Calculated properties

GdPdSn [Pnma], Gd-155 Mossbauer data by r2SCAN => δ(Gd) relative to the SmPd3 source 0.48 mm/s, Gd quadrupole interaction eQV_zz 0.97 mm/s, principal component of the electric field gradient at the gadolinium site 2.21 ×10²¹ V/m², asymmetry parameter of the electric field gradient at Gd 0.82
GdO6RhSr3 [R-3c], Gd-155 Mossbauer data by r2SCAN => δ(Gd) relative to the SmPd3 source 0.44 mm/s, Gd quadrupole interaction eQV_zz -15.76 mm/s, principal component of the electric field gradient at the gadolinium site -35.8 ×10²¹ V/m², asymmetry parameter of the electric field gradient at Gd 0.00
GdKO8S2 [P-1], Gd-155 Mossbauer data by r2SCAN => δ(Gd) relative to the SmPd3 source 0.63 mm/s, Gd quadrupole interaction eQV_zz 2.46 mm/s, principal component of the electric field gradient at the gadolinium site 5.59 ×10²¹ V/m², asymmetry parameter of the electric field gradient at Gd 0.38
BaGd2Cl8 [C2/m], 155Gd Mössbauer spectrum by r²SCAN+rVV10 => δ(Gd) relative to the SmPd3 source 0.61 mm/s, Gd quadrupole interaction eQV_zz 3.27 mm/s, principal component of the electric field gradient at the gadolinium site 7.44 ×10²¹ V/m², asymmetry parameter of the electric field gradient at Gd 0.11
GdNi12B6 [R-3m], 155Gd Mössbauer spectrum by r2SCAN => δ(Gd) relative to the SmPd3 source 0.52 mm/s, Gd quadrupole interaction eQV_zz -2.13 mm/s, principal component of the electric field gradient at the gadolinium site -4.83 ×10²¹ V/m², asymmetry parameter of the electric field gradient at Gd 0.00
GdSbO2Br2 [P4mm], 155Gd Mössbauer spectrum by r²SCAN+rVV10 => δ(Gd) relative to the SmPd3 source 0.52 mm/s, Gd quadrupole interaction eQV_zz 4.21 mm/s, principal component of the electric field gradient at the gadolinium site 9.57 ×10²¹ V/m², asymmetry parameter of the electric field gradient at Gd 0.00
Cs3GdO8V2 [P-3m1], Gd-155 Mossbauer data by r2SCAN => δ(Gd) relative to the SmPd3 source 0.53 mm/s, Gd quadrupole interaction eQV_zz 1.18 mm/s, principal component of the electric field gradient at the gadolinium site 2.68 ×10²¹ V/m², asymmetry parameter of the electric field gradient at Gd 0.00
GdISi [P-3m1], Gd-155 Mossbauer data by r²SCAN+rVV10 => δ(Gd) relative to the SmPd3 source 0.64 mm/s, Gd quadrupole interaction eQV_zz -1.78 mm/s, principal component of the electric field gradient at the gadolinium site -4.04 ×10²¹ V/m², asymmetry parameter of the electric field gradient at Gd 0.00
CoGdNaO6W [P21], Gd-155 Mossbauer data by r2SCAN => δ(Gd) relative to the SmPd3 source 0.57 mm/s, Gd quadrupole interaction eQV_zz -4.95 mm/s, principal component of the electric field gradient at the gadolinium site -11.2 ×10²¹ V/m², asymmetry parameter of the electric field gradient at Gd 0.25
AlBa2GdSe5 [P-1], Gd-155 Mossbauer data by r²SCAN+rVV10 => δ(Gd) relative to the SmPd3 source 0.51 mm/s, Gd quadrupole interaction eQV_zz 2.13 mm/s, principal component of the electric field gradient at the gadolinium site 4.85 ×10²¹ V/m², asymmetry parameter of the electric field gradient at Gd 0.69
Ag3CsGd2Te5 [Cmcm], Gd-155 Mossbauer data by r²SCAN+rVV10 => δ(Gd) relative to the SmPd3 source 0.58 mm/s, Gd quadrupole interaction eQV_zz -2.18 mm/s, principal component of the electric field gradient at the gadolinium site -4.96 ×10²¹ V/m², asymmetry parameter of the electric field gradient at Gd 0.42
Ba2Co4Gd2O11 [P2/m], Gd-155 Mossbauer data by r2SCAN => δ(Gd) relative to the SmPd3 source 0.63 mm/s, Gd quadrupole interaction eQV_zz 1.28 mm/s, principal component of the electric field gradient at the gadolinium site 2.92 ×10²¹ V/m², asymmetry parameter of the electric field gradient at Gd 0.43